First-principles data

- monoclinic ZrO2, complex of Al substituting for Zr and the H interstitial (Al_Zr–H_i), most stable geometry for each charge state: HSE06 (remark: not checked against measurements) change in charged-state formation energy at EF = VBM, q = -2, hydrostatic ΔV/V = -1.5% -2 meV, change in charged-state formation energy at EF = VBM, q = -2, hydrostatic ΔV/V = +1.5% 39 meV, formation energy at -2% (001) biaxial strain relative to the unstrained crystal, charge state -2, Fermi level at the valence band maximum -80 meV, formation energy at +2% (001) biaxial strain relative to the unstrained crystal, charge state -2, Fermi level at the valence band maximum 67 meV, ΔEf (q = -2, EF = E_VBM) at -1% strain under uniaxial stress along [100] 81 meV, ΔEf (q = -2, EF = E_VBM) at +1% strain under uniaxial stress along [100] -68 meV
- 4H-SiC, F substituting for C (FC), most stable geometry for each charge state: HSE06 (remark: not checked against measurements) formation energy change ΔE_form of the defect in charge state 0 for a -1.5% hydrostatic change in cell volume 130 meV, formation energy change ΔE_form of the defect in charge state 0 for a +1.5% hydrostatic change in cell volume -135 meV, formation enthalpy change of the defect in charge state 0 with +2% equibiaxial strain in the (001) plane -154 meV, E_form(ε = -1%) − E_form(ε = 0), uniaxial σ ∥ [100], q = 0, lowest-energy orientation -117 meV, E_form(ε = +1%) − E_form(ε = 0), uniaxial σ ∥ [100], q = 0, lowest-energy orientation -82 meV